First-principles data

When Pt on Ti's site in tetragonal SrTiO3 [I4/mcm] (charge +1, spin 1/2, about C1 symmetry, nucleus: O with 1 Pt at 1.95 Å, 1 Ti at 2.01 Å and 2 Sr at 2.65 to 2.69 Å, 1.95 Å from the atom with the most spin) is calculated with HSE06 (remark: some of the distortion may be the host's own), the a_iso(¹⁷O) is -6.04 MHz, the electron–nuclear dipolar coupling constant T for ¹⁷O (A∥ = A_iso + 2T) is -15.0 MHz, the nuclear quadrupole coupling constant of ¹⁷O is -6.96 MHz, the asymmetry of the EFG tensor is 0.39, the Voronoi spin population of the atom is 0.089 electrons and the s-orbital spin population in the atom's PAW sphere is 0.001 electrons. We ran PBEsol on HSE06 geometries on a complex of N substituting for O and Ag substituting for Zn in B4 zinc monoxide (charge +1, spin 1/2, about Cs symmetry, nucleus: O with 4 Zn at 1.95 to 1.99 Å, 4.78 Å from the atom with the most spin, mean of 2 alike) (remark: this charge is never the stable one; the ground state is unsure) and found that its a_iso(¹⁷O) is 1.76 MHz, its electron–nuclear dipolar coupling constant T for ¹⁷O (A∥ = A_iso + 2T) is 0.78 MHz, its nuclear quadrupole coupling constant of ¹⁷O is -0.81 MHz and its Voronoi spin population of the atom is -0.005 electrons.